Simulation summary

Q: What does HSE06 with r²SCAN's spin-orbit shift give for a bilayer with CF on top of Cu2WS4?
A: The computed energy gap of Cu2WS4 is 2.48 eV and the computed energy gap of CF is 4.91 eV.

Q: What does r²SCAN+rVV10 give for a TiNiSn(110)/zinc-blende BN(110) junction?
A: The W_sep is 1.43 J/m2, the shortest nearest-neighbour distance across the interface is 1.96 Å and the interface dipole (ID) is -0.749 eV.